compound, space group, case, functional, remark, result
amorphous In-Ga oxide (In:Ga = 2:1), -, "O atom (bonded to 3 In and 1 Ga at 1.93 to 2.45 Å), defect-free, quenched sample 2", r2SCAN with semicore states, such values missed their lab check; a learned potential made the glass, ¹⁷O NMR quadrupolar coupling parameter C_Q 3.49 MHz
a-GaZnO (Ga:Zn = 1:5), -, "Zn atom (bonded to 3 O; 3.69 Å from the defect) at an O vacancy holding one H (charge -1; as H on metal; the missing O was bonded to 4 Zn; nearest metals Zn at 1.7 Å, Zn at 2.1 Å, Zn at 2.2 Å, Zn at 2.7 Å and Ga at 3.1 Å)", HSE06 on r2SCAN geometries, "such values missed their lab check; a learned potential made the glass; it may ionize in a larger cell; metals trap two of the electrons, and in HSE06 such forms are almost never as stable as charge +1", ⁶⁷Zn quadrupolar coupling constant C_Q 48.0 MHz
the gas-phase dissociation ZnMe(NC4H8)⁺ → Zn(NC4H8) + CH3⁺, -, ligand: pyrrolidino, ωB97M-V//ωB97X-D3(BJ), not checked against measurements, 0 K dissociation energy 5.95 eV
nickel monoaluminide, "Pm-3m, cubic", Mo-for-Ni substitution, r²SCAN, -, "partial charge on molybdenum from Bader analysis -2.84 e; Mo site moment, m(Mo) 0.0 Bohr magnetons; trace of the relaxation volume tensor 8.1 Å3; shortest Mo-Al interatomic distance 2.54 angstrom; shortest Mo-Ni interatomic distance 2.90 angstrom"
beta-silicon nitride, "P63/m, hexagonal", "complex formed by a N-site vacancy and a C-for-Si substitution, energetically preferred configuration in each charge state", r²SCAN, not checked against measurements, Ω_rel at q = 0 -9.8 Å3
silicon, -, "substitutional Sc, 1E20 defects/cm3 of charge +1, Sc relaxes away from the ideal site, phonon scattering by carriers not included", HSE06 (partly with r2SCAN force constants) + T-matrix and Boltzmann transport, "the same calculation in r2SCAN missed its lab check on dopants that give free carriers; rough, as its electronic state depends on the k-points; rough, as it relaxed to another structure than r2SCAN's; that move may be an artifact of one k-point; rough, as its distortion may be an artifact of one k-point", reduction in lattice thermal conductivity at 300 K 70 %; 300 K thermal resistivity rise due to defects 13 m K/kW
"Cl-doped amorphous In-Zn-O (one Cl_O, In:Zn = 1:2)", -, "O site originally coordinated by three Zn at 1.92, 1.99 and 2.08 Å and one In at 2.10 Å", DD-PBE0, "a learned potential made the glass; not checked against measurements; one site in one model; the ion has left its site, so it's more like an interstitial near a neutral vacancy", (+/-) defect level below the bottom of the conduction band -1.23 eV
Ni2LaSi, "R-3m, rhombohedral", -, GGA-PBEsol, not checked against measurements, ρ₀λ product along a (constant mean free path approximation) 8.60 ×10⁻¹⁶ Ω m²; ρλ along the c axis at constant λ 22.1 ×10⁻¹⁶ Ω m²; direction-averaged ρ₀λ product (constant mean free path approximation) 10.8 ×10⁻¹⁶ Ω m²
gas-phase reaction e + MoOCl(OH) → MoCl(OH) + O⁺ + 2e, -, -, ωB97M-V//ωB97X-D3(BJ), not checked against measurements, 0 K thermochemical limit for the reaction 20.38 eV
gaseous InH(NH2)2⁻, -, "doublet, anion of: diamidohydridoindium", ωB97X-D3(BJ), -, In Hirshfeld charge 0.02 e; Hirshfeld charge on the terminal H atom bonded to the central In -0.22 e; Hirshfeld charge on each NH2 ligand -0.40 e; net Hirshfeld spin population at the In site 0.71; Hirshfeld atomic spin population of the lone hydrogen atom on the central indium 0.09; integrated Hirshfeld spin density on each amido ligand 0.09
[Ca(C2H6O7P2)(H2O)5](aq), -, "capped trigonal prismatic, singlet, ligand bound by 2 phosphoryl O, protonated at alcohol O and phosphoryl O ×2; ligand, in any protonation state: 1-hydroxyethane-1,1-diphosphonate", B3LYP-D4/C-PCM with no outer waters, -, highest harmonic frequency 3853 1/cm
bare wurtzite ZnO(10-10), -, "ordered monolayer of the phosphonic acid C12H27O3P (R-PO(OH)2 → RPO3H* + H*, R = dodecyl, H* on a surface anion), Γ = 2.98 molecules nm⁻², 1/cell", rev-vdW-DF2, "not checked against measurements; protons moved, so the layer isn't quite the equation's product", reaction energy per molecule relative to the uncoated surface and gas-phase molecules (negative = favorable) -3.97 eV; reaction energy per unit area relative to the uncoated surface and gas-phase molecules (negative = favorable) -11.8 eV/nm²
N* on Mo(321) with 9.0 pre-adsorbed C* per nm², -, slab area 1.11 × 10⁻¹⁴ cm² per cell, RPBE//rev-vdW-DF2, the same calculation in rev-vdW-DF2 missed its lab check on clean surfaces; the surface itself rearranges; the search may have missed a lower arrangement of the layer; may include a further rebuilding of the surface, "formation energy relative to NH3(g) and H2(g) -0.11 eV; change in adsorbate binding energy from the clean surface (positive = weakened, negative = strengthened) 0.39 eV"
"substrate-free HfO2 film with a thickness of 5 cation layers, cut parallel to the (011) plane of the polar Pca21 crystal", -, "polar axis: c, adsorbates: none", PBEsol on r2SCAN+rVV10 geometries, not checked against measurements; includes the effect of the field from its faces' net charge, slab energy in excess of the bulk crystal divided by the total area of both surfaces 1.765 J m-2; energy measured from that of the bulk P21/c monoclinic structure 878.5 meV per cation
Me2O adsorbed on α-cristobalite SiO2(101) with 4.9 single silanols per nm², -, "molecular adsorbate, areal density 0.61 nm⁻²", r2SCAN+rVV10, -, "adsorbate charge state from Bader charge analysis (net charge, electron gain negative) 0.05 e; vacuum level shift ΔE_vac due to adsorption -0.45 eV"
La atom dissolved interstitially in amorphous La2O3, -, EF = Eg/2 above the VBM, DD-PBE0 on r2SCAN geometries, not checked against measurements; a learned potential made the glass, charge state with the lowest formation energy 3 e
the aqueous cleavage of the In-N bond of In(OH)2(H2O)-NHIn(OH)2(H2O) (a cluster model of InN) by HCl, -, "3 further explicit waters, etchant at 1 mol/L, its parts already together, a path on which the metal first binds the new group", ωB97M-V/SMD//B3LYP-D4, "this method missed its lab check; includes the metal's uptake of water; the metal may hold too few waters; forms with a further bridge, which can be much lower, were left out", "G(reactant complex) − G(separated reactants) at 25 °C -83.9 kJ/mol; ΔG(separated reactants → intermediate) at 25 °C, with the bond still intact and a new ligand other than water on the metal -101.3 kJ/mol; G_rel(TS2) at 25 °C (In–N bond rupture, isolated reactants = 0) -41.8 kJ/mol; Gibbs free energy of the product complex relative to the separated reactants at 25 °C -93.9 kJ/mol"
rutile TiO2 with 2 Al for Ti and 1 O vacancy in 8 formula units, -, "lowest arrangement found, (101) film strained 50% of the way to the lattice of MoO2, space group P1", r2SCAN+rVV10, not checked against measurements, average length of the bonds to aluminum 1.889 angstrom; length of the shortest bond to any aluminum atom 1.780 angstrom; effective coordination number of Al 5.4; maximum displacement d_max of Al from its ideal site 0.28 angstrom; average length of the bonds to titanium 1.932 angstrom; length of the shortest bond to any titanium atom 1.747 angstrom
aluminum nitride, -, "Al antisite on the N site, charge +3, spin 1/2, about C1 symmetry, nucleus: Al with 4 N at 1.84 to 1.90 Å, 4.57 Å from the atom with the most spin", HSE, this charge is never the stable one; the isotropic part lacks core polarization, smallest-magnitude principal component of A(²⁷Al) 15.4 MHz; intermediate-magnitude principal value of the ²⁷Al hyperfine tensor 15.5 MHz; principal ²⁷Al hyperfine coupling of largest magnitude 19.7 MHz
elementary step SiH2I* + * → SiHI* + H* on TaSi2(10-12) with Si termination, -, -, harmonic transition-state theory on rev-vdW-DF2, this method missed its lab check on barriers, "log10 of the forward rate constant in s⁻¹ at 200 °C 11.4; log10 of the forward rate constant in s⁻¹ at 300 °C 11.8; log10 of the forward rate constant in s⁻¹ at 400 °C 12.0; log10 of the reverse rate coefficient in s⁻¹ per surface site at 300 °C, for unit coverages of the reacting species 8.4"
bond scission of adsorbed HCOO that gives HCO* and O* on rhodium (211), -, -, RPBE//rev-vdW-DF2, -, Ea from the adsorbed reactant 1.72 eV
the gas-phase reaction Ti(C5Me5)(OMe)3 + HF → TiF(OMe)3 + C5Me5H, -, -, r2SCAN-D4//PBE0-D3(BJ), not checked against measurements; the barrier from the reactants' complex may be much higher, one-step activation enthalpy at 298 K relative to the separated reactants 47.3 kJ/mol
OsSc3C4, "Immm, orthorhombic", "r²SCAN geometry, a < b < c setting", GGA-PBEsol, -, G/A (ballistic) across (001) 0.204 ×10¹⁵ S/m²; G/A (ballistic) across (100) 0.322 ×10¹⁵ S/m²; G/A (ballistic) across (010) 0.665 ×10¹⁵ S/m²; G/A (ballistic) across (110) 0.480 ×10¹⁵ S/m²; G/A (ballistic) across (101) 0.321 ×10¹⁵ S/m²; G/A (ballistic) across (011) 0.631 ×10¹⁵ S/m²
monoclinic P21/c phase of HfO2 with 3.12 cat.% Si and an uncompensated O-vacancy site fraction of 1.56%, -, "zero external stress, random alloy modelled by one Hf31SiO63 SQS", GGA-PBEsol, not checked against measurements, ΔE vs. Pca2_1 -54.8 meV per formula unit